Simulation summary

gaseous Et2S (name: diethyl sulfide) was studied in ωB97X-D3(BJ), where its energy of zero-point vibrations equals 3.658 eV. The ligand transfer F* + AlCl3 → Cl* + AlFCl2, which hands Cl to a top Si atom (originally bonded to 3 O and 1 F) on α-cristobalite SiO2(101) slab with a surface concentration of 4.9 F atoms per nm² (1.63 nm² surface cell) was studied in HSE06-D3(BJ)//r²SCAN+rVV10 (remark: not checked against measurements), where its reactant adsorption energy before reaction (negative means binding) equals -0.74 eV, its overall reaction energy, separated reactants to separated products equals 0.26 eV, its ΔE from separated reactants to adsorbed products, prior to desorption equals -0.55 eV and its product desorption energy equals 0.81 eV. O interstitial defect in amorphous InGaZnO4 (at a site where it rests at charge 0 as a peroxide ion, with O bonded to Ga at 1.86 Å, and O bonded to Zn at 2.01 Å, In at 2.15 Å, Fermi level at the conduction band minimum, against ½O2) was studied in r²SCAN (remark: a learned potential made the glass; not checked against measurements, and a related check on crystals missed; one site in one model), where its formation energy in charge state 0 equals 0.65 eV and its formation energy in charge state -2 equals -0.93 eV. an unsaturated bond on a Ge atom bonded to three O atoms, close to the interface of GeO2 on Ge(001) (3.7 Å into the amorphous GeO2 from interface 2, total charge 0, reaction: Ge-H + HF → Ge-F + H2) was studied in HSE06 + transition-state theory with a kT/h prefactor (remark: one path at one site in one model; not checked against measurements), where its log10 of the forward rate constant (s⁻¹) from the ZPE-corrected barrier at 125 °C equals -9.5, its log10 of the forward rate constant (s⁻¹) from the ZPE-corrected barrier at 400 °C equals -0.1, its log10 of the reverse-reaction rate per second with zero-point vibrational energy correction, 125 °C equals -11.0 and its log10 of the reverse-reaction rate per second with zero-point vibrational energy correction, 400 °C equals -1.0. V_N near the Si3N4/GaN interface on the polar faces of GaN (interface 2 between GaN (N face, (000-1)) and amorphous Si3N4, 1.4 Å into the Si3N4, 3 Si nearest neighbours) was studied in HSE06 (remark: one site in one model; not converged with the cell's size; this method missed its lab check), where its effective U for charge state 0 equals -1.10 eV. Within optB88-vdW//rev-vdW-DF2, the reaction CO* → C* + O* on Al-terminated θ-CuAl2(001) precovered with 10.9 O per nm² (surface cell area 1.46 nm²) (remark: the same calculation in rev-vdW-DF2 missed its lab check on clean surfaces' barriers; the surface itself rearranges; the layer rearranges into a higher form than its reference, and a lower one may exist; an adsorbed state may be short-lived; the layer has a lower arrangement that the search missed; the saddle has no imaginary mode on a rigid slab; may include a further rebuilding of the surface; the saddle is mainly another motion than the bond's breaking) is found to have a reaction barrier measured from the adsorbed reactant of 0.69 eV. chlorine interstitial defect in amorphous In-Ga-Zn oxide of metal composition In:Ga:Zn = 1:3:2 (charge -1, as a chloride ion, with Cl bonded to Ga at 2.42 Å, In at 2.70 Å, Zn at 2.78 Å) was studied in r²SCAN (remark: a learned potential made the glass), where its largest harmonic vibrational wavenumber with only the defect atoms free to move equals 254 cm-1 and its Bader charge on that Cl atom equals -0.68 e. Within r²SCAN+rVV10 on r²SCAN geometries, an extra Mg atom in amorphous SiOₓ with x = 1.5 (charge q = +2, EF − E_VBM = Eg/2, mean of the per-cell minimum-energy sites) (remark: not checked against measurements; the glass is a bond-switching model; the glass settled further in some cells) is found to have a formation energy in the Mg-rich limit (bulk Mg reference) of 1.47 eV and a solution energy referenced to the isolated Mg atom of -0.35 eV. Within transition-state theory on ωB97M-V//PBE0-D3(BJ), the gas-phase reaction Al(nPr)3 → AlH(nPr)2 + propene (remark: not checked against measurements) is found to have a lg(k∞/s⁻¹) at T = 200 °C of 0.1, a lg(k∞/s⁻¹) at T = 300 °C of 2.4 and a lg(k∞/s⁻¹) at T = 400 °C of 4.1. A vacancy of Si in zinc-blende SiGe (space group F-43m) (an ordered alloy, charge -3, spin 1/2, about C2v symmetry, nucleus: Si with 4 Ge at 2.40 to 2.43 Å, 2.43 Å from the atom with the most spin, mean of 4 alike) was studied in r²SCAN on HSE06 geometries (remark: the isotropic part lacks core polarization), where its ²⁹Si Fermi contact term equals -3.70 MHz and its anisotropic ²⁹Si hyperfine constant b (A∥ = a + 2b) equals -1.44 MHz. Within r²SCAN+rVV10, HfCl4 adsorbed on a full inhibitor layer of trimethylamine (bound by NMe3 → C3H8N* + ½ H2; 3.4 per nm²), less one molecule per cell, on clean tungsten (110) surface (1.48 nm² supercell) (remark: not checked against measurements) is found to have a molecular ΔE_ads (negative for binding) of -0.56 eV. Within r²SCAN, V_O + N near the interface of a-SiO2 on a-InGaZnO4 (6.4 Å into the a-InGaZnO4 from interface 1) (remark: one site in one model; a nearby site is lower; a lower state of another sort isn't counted; a lower structure may be missing; includes a wider rearrangement of the stack; an unsure charge correction; not checked against measurements) is found to have an energy of reaction for passivation, atoms referenced to N2 molecules, Fermi energy at midgap of a-InGaZnO4 (negative = exothermic) of 0.52 eV and a passivation reaction energy with NH3 as source and 3/2 H2 as by-product, EF at mid-gap of amorphous InGaZnO4 (negative if exothermic) of 1.51 eV. the Bi adatom defect in free-standing monolayer GaSe was studied in HSE06 (remark: such sites, shapes and spins missed their lab check), where its N_↑ − N_↓ (q = +2) equals 1 Bohr magnetons, its nearest-neighbour Bi–Se distance in charge state +2 equals 2.73 Å, its height of the Bi atom above the outermost atomic plane (q = +2) equals 1.91 Å, its QB(Bi) at q = +2 equals 0.91 e, its N_↑ − N_↓ (q = +1) equals 2 Bohr magnetons and its nearest-neighbour Bi–Se distance in charge state +1 equals 2.70 Å. The reaction [C4H9O3P]H* + Hf(NMe2)4 → [C4H9O3P]Hf(NMe2)3* + HNMe2 (Hf(NMe2)4 = tetrakis(dimethylamido)hafnium) at a full inhibitor layer of butylphosphonic acid (bound by BuPO3H2 → PC4H10O3* + ½ H2; 5.6 per nm²) on pristine TiN(100) (at a gas pressure of 10 Pa, in a 1.78 nm² simulation cell) was studied in transition-state theory on optB88-vdW//r²SCAN+rVV10 (remark: not checked against measurements; from a constrained structure, not a true saddle; its electronic state is in doubt; the final products' energy is unknown; with estimated vibrations), where its log10(net TOF / s⁻¹) at 150 °C, without competing reactions equals -80.6, its log10(net TOF / s⁻¹) at 250 °C, without competing reactions equals -66.7 and its log10(net TOF / s⁻¹) at 350 °C, without competing reactions equals -57.1. Al replacing Ni (Al_Ni) in Ni2Si (space group Pnma) (4c Ni position, closest atom Si at 2.32 Å) was studied in RPBE (remark: not checked against measurements), where its ΔEf relative to the most stable Al site (Ni-rich limit set by E_f = 0 for a native defect) equals 2.27 eV, its ΔEf relative to the most stable Al site (Si-rich limit set by E_f = 0 for a native defect) equals 0.00 eV and its relative formation energy of Al (most stable site = 0) at chemical potentials midway between the two limits equals 0.73 eV. Within r²SCAN + T-matrix and Boltzmann transport, Bi replacing C (Bi_C) in 3C-SiC (charge state +1, free-carrier scattering neglected) (remark: this method missed its lab check on dopants that give free carriers; the defect's scattering is probably a little low; rough, as it's largely extrapolated to long waves) is found to have a κ_lat(300 K) at a defect concentration of 1×10²¹ cm⁻³ of 38.4 W m⁻¹ K⁻¹.